DFT results

| formula | space group | system | theory | speed of sound (longitudinal, polycrystalline) [km s⁻¹] | isotropic aggregate V_S [km s⁻¹] | Θ_D (elastic) [K] | lab value |
|---|---|---|---|---|---|---|---|
| L12 MgAg3 | - | - | CHGNet 0.3.0 (machine-learned potential) | 3.081 | 1.310 | 167.8 | - |
| TaO2 | Pa-3, no. 205 | - | SevenNet-l3i5 (machine-learned potential) | 4.964 | 1.517 | 231.6 | - |
| Al3PAsSb | Imm2, no. 44 | - | LDA | 5.801 | 3.222 | 372.6 | - |
| NaCl-type SnS | - | - | PET-MAD-S 1.6 (machine-learned potential) | 4.296 | 2.353 | 268.0 | SnS (Pnma): longitudinal speed of sound = 3715 m/s (ultrasonic pulse echo), transverse speed of sound = 1701 m/s (ultrasonic pulse echo); SnS (orthorhombic, Pnma): Debye temperature = 270 K (80 K) |
| ThNi2 | Fd-3m, no. 227 | - | MACE-MPA-0 (machine-learned potential) | 3.397 | 1.303 | 172.5 | - |
| rock-salt ScN | Fm-3m | - | GGA-PBEsol | 9.958 | 6.152 | 903.3 | Debye temperature = 721 K |
| Ga4N3P | P-43m, no. 215 | constrained to the Al4N3P lattice | GGA-PBEsol | 7.119 | 3.729 | 533.5 | - |
| ReSTe | F-43m, no. 216 | - | PET-MAD-S 1.6 (machine-learned potential) | 3.862 | 2.149 | 257.0 | - |
| LaHg3 | Pm-3m | - | PET-OMAD-S (machine-learned potential) | 2.362 | 1.092 | 124.4 | - |
| PbF2 | Fm-3m | - | MACE-MPA-0 (machine-learned potential) | 3.572 | 1.808 | 229.8 | longitudinal speed of sound = 3.43 km/s (fluorite, polycrystal), transverse speed of sound = 1.717 km/s (fluorite, 300 K, Hill average of single-crystal elastic constants, ultrasonic pulse), Debye temperature = 218.8 K (fluorite, 298 K, from elastic constants, from room-temperature elastic constants, Hill average, resonance) |
| Cs2NaSbCl6 double perovskite | Fm-3m | - | PET-MAD-S 1.6 (machine-learned potential) | 3.332 | 1.893 | 198.8 | - |
| ordered Si0.5Ge0.5 | P63/mmc, no. 194 | - | LDA | 5.114 | 2.566 | 331.6 | - |